Calculated properties

compound & system & functional & remark & result \\
\hline
reactant complex of the gas-phase oxidative addition MoCp(CO)(NO) + NH3 → MoH(NH2)Cp(CO)(NO) & singlet spin state & PBE0-D3(BJ)//ωB97X-D3(BJ) (ωB97X-V for some structures) & not checked against measurements & ΔH_298 with respect to the isolated reactants -141.4 kJ/mol \\
amorphous SiO2 with 4.1 OH per nm² & band of the bend of OH bonded to Si (the 3rd highest in wavenumber of 3 such; 4 modes per cell) at the reacting site before the step O-H* + SiMe3Cl → O-SiMe3* + HCl, 1.5 nm² cell & r2SCAN+rVV10 & such values missed their lab check in r2SCAN+rVV10; one small patch, and a learned potential made the glass & intensity-weighted band center in the harmonic approximation 872 cm-1 \\